Fm-3m Tl2PtCl6(111) on Fm-3m HfO2(111) by r²SCAN+rVV10 with HSE06 band edges => VBM of the film relative to the substrate -0.153 eV, CBM of the film relative to the substrate -3.02 eV
P63mc AlN(11-20) on Pnna BiTaO4(010) by r²SCAN+rVV10 with HSE06 band edges => VBM of the film relative to the substrate 1.15 eV, CBM of the film relative to the substrate 2.58 eV
trigonal SrZn2As2 (0001) covered by hexagonal Al5C3N (0001) by r²SCAN+rVV10 with HSE06 band edges => VBM of the film relative to the substrate -0.562 eV, CBM of the film relative to the substrate 0.651 eV
tetragonal Cu2ZnSnS4 (001) covered by cubic LaN (100), fit 2 by r²SCAN+rVV10 with HSE06 band edges => VBM of the film relative to the substrate -0.0224 eV, CBM of the film relative to the substrate -0.710 eV
tetragonal ZnGeAs2 (100) covered by cubic Ar (100) by r²SCAN+rVV10 with HSE06 band edges => VBM of the film relative to the substrate -6.08 eV, CBM of the film relative to the substrate 3.31 eV
P-43m Cu3TaS4(110) on Fd-3m Si(110), fit 2 by r²SCAN+rVV10 with HSE06 band edges => VBM of the film relative to the substrate -0.774 eV, CBM of the film relative to the substrate 0.957 eV
hexagonal MoS2 (0001) covered by monoclinic SnNb2O6 (100) by r²SCAN+rVV10 with HSE06 band edges => VBM of the film relative to the substrate 0.0598 eV, CBM of the film relative to the substrate 1.09 eV
rhombohedral InSe (0001) covered by cubic InP (111)A, fit 2 by r²SCAN+rVV10 with HSE06 band edges => VBM of the film relative to the substrate 1.00 eV, CBM of the film relative to the substrate 1.26 eV
orthorhombic YScO3 (100) covered by cubic LiZnP (110), fit 2 by r²SCAN+rVV10 with HSE06 band edges => VBM of the film relative to the substrate 3.12 eV, CBM of the film relative to the substrate -1.33 eV
Pmc21 AlGaN2(100) [wurtzite (11-20)] on P3221 SiO2(10-10) by r²SCAN+rVV10 with HSE06 band edges => VBM of the film relative to the substrate 2.78 eV, CBM of the film relative to the substrate -0.695 eV
cubic MgIn2S4 (100) covered by cubic RuS2 (100) by r²SCAN+rVV10 with HSE06 band edges => VBM of the film relative to the substrate 1.88 eV, CBM of the film relative to the substrate 0.898 eV
cubic Cu3TaSe4 (110) covered by cubic Mg2GeO4 (110) by r²SCAN+rVV10 with HSE06 band edges => VBM of the film relative to the substrate -2.41 eV, CBM of the film relative to the substrate 0.444 eV
Fm-3m SrF2(111) on I-42m Cu2HgSiTe4(110) by r²SCAN+rVV10 with HSE06 band edges => VBM of the film relative to the substrate -5.11 eV, CBM of the film relative to the substrate 3.27 eV
Fm-3m ThO2(111) on Fd-3m Ge(111) by r²SCAN+rVV10 with HSE06 band edges => VBM of the film relative to the substrate -2.10 eV, CBM of the film relative to the substrate 3.26 eV
orthorhombic RuAs2 (001) covered by cubic ZnS (110), fit 2 by r²SCAN+rVV10 with HSE06 band edges => VBM of the film relative to the substrate -1.15 eV, CBM of the film relative to the substrate 1.26 eV
hexagonal AlN (11-20) covered by orthorhombic MgGeN2 (010) by r²SCAN+rVV10 with HSE06 band edges => VBM of the film relative to the substrate 0.0178 eV, CBM of the film relative to the substrate -1.46 eV